When LaNbO$_8$TaY in C2, monoclinic is calculated with MACE-MPA-0 (machine-learned potential), the ΔE$_f$ is -3.34 eV per atom.
We ran PET-OMat-S (machine-learned potential) on a nanosheet of S$_3$SiZn in R3m, rhombohedral (1 layer) (remark: doubtful: it includes the strain energy of another functional's geometry) and found that its ΔE$_f$ is -0.43 eV per atom.
We ran PBEsol on Al$_3$As$_2$In$_3$PSb$_3$ in Cm, monoclinic and found that its ΔE$_f$ is -0.16 eV per atom.
We ran PET-OMAD-S (machine-learned potential) on B$_3$In$_2$N$_5$ in Imm2, orthorhombic and found that its ΔE$_f$ is -0.35 eV per atom.
When chalcopyrite copper gallium sulfide is calculated with PBEsol, the ΔE$_f$ is -0.62 eV per atom.
When a nanosheet of Ge$_2$HfTe$_8$Ti is calculated with PET-MAD-S 1.6+D3(BJ) (machine-learned potential), the ΔE$_f$ is -0.42 eV per atom.
We ran LAK on SnPbSi2 in P3m1 and found that its ΔE$_f$ is 0.37 eV per atom.
Measurements on MgCl2 (CdCl2 type, R-3m) find a formation enthalpy of -642 kJ/mol. When β-magnesium chloride in P$\bar{3}$m1, trigonal is calculated with LDA (remark: doubtful: it includes the strain energy of another functional's geometry), the ΔE$_f$ is -2.09 eV per atom.